- amorphous form of InGaZnO4, O atom (bonded to 1 In and 2 Ga; to 2 In and 1 Ga without the defect; 2.94 Å from the defect) at interstitial H (charge -1; as a hydroxyl; nearest metals Ga at 2.5 Å, Ga at 2.7 Å, In at 2.7 Å, Zn at 2.7 Å and Ga at 2.8 Å): DFT (r2SCAN) (remark: such values missed their lab check; a learned potential made the glass; it may ionize in a larger cell; metals trap two of the electrons, and in HSE06 such forms are almost never as stable as charge +1; includes a lasting rearrangement of the glass) ¹⁷O quadrupole coupling constant (C_Q) 4.55 MHz, EFG asymmetry parameter η 0.44
- a-Ga-Zn-O (cation ratio Ga:Zn = 1:2), O atom (bonded to 1 Ga and 3 Zn; 3.22 Å from the defect) at an O vacancy holding one H (charge -1; as H on metal; the missing O was bonded to 2 Ga and 1 Zn; nearest metals Zn at 1.6 Å, Ga at 1.8 Å, Zn at 3.0 Å, Ga at 3.2 Å and Zn at 3.3 Å): HSE06 on r²SCAN geometries (remark: such values missed their lab check; a learned potential made the glass; metals trap two of the electrons, and in HSE06 such forms are almost never as stable as charge +1) ¹⁷O quadrupole coupling constant (C_Q) 3.07 MHz
- a-In-Zn-O (cation ratio In:Zn = 1:1), O atom (bonded to 2 In and 2 Zn; 2.90 Å from the defect) at an O vacancy holding two H (charge 0; as two H on metals; the missing O was bonded to 4 In; nearest metals In at 2.1 Å, In at 2.2 Å, In at 2.2 Å, In at 2.3 Å and Zn at 3.5 Å): HSE06 on r²SCAN geometries (remark: such values missed their lab check; a learned potential made the glass; the sign means little, as η is near 1) ¹⁷O quadrupole coupling constant (C_Q) 3.79 MHz
- amorphous phase of In-Ga-Zn-O with 5:1:6 cation stoichiometry, O atom (bonded to 1 In, 1 Ga and 2 Zn at 1.83 to 2.25 Å), pristine, quenched model 2: HSE06 on r²SCAN geometries (remark: such values missed their lab check; a learned potential made the glass) ¹⁷O quadrupole coupling constant (C_Q) 4.73 MHz
- amorphous phase of In-Ga-Zn-O with 1:1:2 cation stoichiometry, O atom (bonded to 2 Ga and 1 Zn; 3.73 Å from the defect) at interstitial H (charge -1; as H on metal; nearest metals Ga at 1.6 Å, Zn at 2.1 Å, Ga at 2.6 Å, Zn at 2.7 Å and Ga at 3.1 Å): DFT (r2SCAN) (remark: such values missed their lab check; a learned potential made the glass; usually not the lowest form at this charge) ¹⁷O quadrupole coupling constant (C_Q) 5.43 MHz, EFG asymmetry parameter η 0.67
- amorphous In-Ga-Zn oxide (In:Ga:Zn = 3:1:2), O atom (bonded to 1 In, 1 Ga and 2 Zn; 3.01 Å from the defect) at an O vacancy holding two H (charge 0; as two H on metals; the missing O was bonded to 2 In and 1 Ga; nearest metals Ga at 1.8 Å, In at 2.1 Å, In at 2.4 Å, Ga at 3.4 Å and Zn at 3.5 Å): DFT (r2SCAN) (remark: such values missed their lab check; a learned potential made the glass) ¹⁷O quadrupole coupling constant (C_Q) -2.17 MHz, EFG asymmetry parameter η 0.80